DFT results

Crystal  Method  Remark  log10 k_fwd (s⁻¹) at 200 °C  log10 k_fwd (s⁻¹) at 300 °C  log10 k_fwd (s⁻¹) at 400 °C  Common logarithm of the rate constant of the back reaction in s⁻¹ per site, at 300 °C and unit coverages
surface reaction OBO_ads → BO_ads + O_ads on single-crystal Ru(0001)  harmonic transition-state theory on optB88-vdW//rev-vdW-DF2  the same calculation in rev-vdW-DF2 missed its lab check on barriers  0.8  2.9  4.3  4.0
surface reaction CCHC(C)O_ads → CCC(C)O_ads + H_ads on single-crystal Mo(321)  harmonic transition-state theory on rev-vdW-DF2  this method missed its lab check on barriers  4.9  6.4  7.4  5.4
surface reaction CCHCHC_ads → CCHCC_ads + H_ads on single-crystal Rh(211)  harmonic transition-state theory on rev-vdW-DF2  this method missed its lab check on barriers  3.1  5.0  6.3  7.8